DFT results

- CdTiTeO6 (P312, no. 149), neutral interstitial O (O_i), 27-atom supercell: r2SCAN largest shift of a host atom 0.539 Å
- AgZn5 (P-62m, no. 189), neutral Zn vacancy (V_Zn) (next to 2 Ag and 10 Zn), 36-atom supercell: r2SCAN mean outward shift of the defect site's first shell of neighbours -0.054 Å, largest shift of a host atom 0.081 Å
- SrInP (P4/nmm, no. 129), (100) surface plane, film 4.3 angstroms in thickness: PET-OMat-S (machine-learned potential) surface energy 0.60 J/m²
- Rh5Pt4 (I4/mmm), (001) surface, 5.8 Å film: r2SCAN mean distance to the nearest neighbour 2.660 Å, distance between the film's outermost nuclei 3.778 Å, shortest distance between two atoms 2.643 Å
- MgMn2O8 (P-3m1, no. 164), ultrathin sheet, 2L: LDA+U (remark: doubtful) mean electron mass 3.70 electron masses
- CaTiF6, (001) film, about 8 Å thick: TASK electron affinity 4.07 eV
- La2Pd3RuGe4 (P-4m2), neutral Ru-on-Pd antisite (5-fold site), 30-atom cell: r²SCAN+SOC density of states within about 0.4 eV of the Fermi level 0.494 states/eV per atom
- CoCu (R3m): PET-OMat-S (machine-learned potential) bulk modulus 166 GPa
- SnHfSi2O7 (C2, no. 5), substitutional B on the Si site (B_Si), doped with 25% boron: r2SCAN lattice constant a 6.896 Å, lattice constant b 8.892 Å, lattice constant c 4.219 Å, mean distance from the doped site to its 4 nearest neighbours 1.495 Å, change in volume per atom -9.306 %
- CoIrSb2P2 (Pc, no. 7): HSE06 mean distance from Ir to its 7 nearest neighbours 2.512 Å, mean distance from Co to its 7 nearest neighbours 2.454 Å
- KNaCd2Sb2 (P-3m1), (11-20) surface, 7.2 Å film: HSE06 electron affinity 3.59 eV
- HfTa3C4 (I4/mmm), neutral Ta vacancy (site 2 of 2), 32-atom cell: HSE06 density of states within about 0.4 eV of the Fermi level 0.193 states/eV per atom
- Mg2Cd2S3Te (R3m), neutral S vacancy (next to 3 Cd and 1 Mg), 32-atom cell: HSE06 theoretical widest gap near the Fermi level 1.265 eV, theoretical gap between filled and empty levels 1.265 eV
- La5Co2Ge (Fmmm, no. 69), neutral Ge vacancy (V_Ge), 32-atom simulation cell, with respect to the elemental phases: BEEF-vdW (remark: doubtful: it includes the strain energy of another functional's geometry) defect formation energy 2.49 eV
- Y3MnAl3Ge2 (P-62m, no. 189), neutral Al vacancy (V_Al), 27-atom simulation cell, with respect to the elemental phases: PET-OMat-S (machine-learned potential) (remark: not the ground state) defect formation energy 2.04 eV
- SrMg2V2O8 (R3m): MGGAC (remark: doubtful) hole mass (harmonic mean over directions) 2.067 m_e
- BaIrIn2 (R3m), (11-20) surface, 7.0 Å film: PET-MAD-S 1.6 (machine-learned potential) surface energy 0.72 J/m²
- Pd2PtF9 (P321, no. 150): PBEsol+DMFT largest lasting moment of a d shell in the paramagnet 0.925 μB, largest instantaneous moment of a d shell 1.417 μB, mass enhancement of the quasiparticles 3.726
- CsCl-type CsH (Pm-3m, no. 221), (110) surface plane, film 7.9 angstroms in thickness: WC (remark: doubtful: it includes the strain energy of another functional's geometry) surface energy 0.19 J/m²
- FeCo2Ni5 (Cmmm): PBEsol energy of formation -0.01 eV per atom
- K2NiF4-type Ca2SiO4, substitutional Ta on the Ca site (Ta_Ca), 1 of 10 replaced: PBEsol net spin moment of the cell 3 μB
- YAlN2 (Pna21, no. 33): LDA (remark: doubtful: it includes the strain energy of another functional's geometry) energy of formation -1.72 eV per atom
- Sn3P2Se6 (P-3, no. 147): WC energy of formation -0.20 eV per atom
- CrBr2 (P42/mnm, no. 136), (001) surface plane, film 3.7 angstroms in thickness: PBEsol largest spin moment on one atom 3.626 μB
- Cd5Hg2Te7 (Cm, no. 8), substitutional Se on the Te site (Se_Te) (site 3 of 7), 1 of 21 replaced: HISS theoretical widest gap near the Fermi level 1.115 eV, theoretical gap between filled and empty levels 1.115 eV
- ScVFe2 (P4/mmm), (110) surface, 6.2 Å film: WC (remark: doubtful: it includes the strain energy of another functional's geometry) surface energy 2.47 J/m²
- La4SbSe2S (Imma, no. 74), neutral La vacancy (V_La) (next to 2 S, 1 Sb and 3 Se), 32-atom supercell: HSE06 density of states within about 0.4 eV of the Fermi level 0.366 states/eV per atom
- Ca2RhAgN (P4/mmm), neutral Rh vacancy, 30-atom cell: r2SCAN density of states within about 0.4 eV of the Fermi level 0.379 states/eV per atom
- KRb2Tl3I6 (C2/m, no. 12): HSE06 mean electron mass 0.42 electron masses
- NbRu2Fe (P4/mmm): PBEsol density of states within about 0.4 eV of the Fermi level 0.854 states/eV per atom, spin polarisation near the Fermi level -35.38 %, largest spin moment on one atom 3.105 μB
- Ba2AuO4 (I4/mmm), (001) surface, 19.3 Å film: PBEsol density of states within about 0.2 eV of the Fermi level 0.137 states/eV per atom
- RhPt3 (I4/mmm, no. 139), (100) surface plane, film 7.8 angstroms in thickness: r2SCAN work function 5.53 eV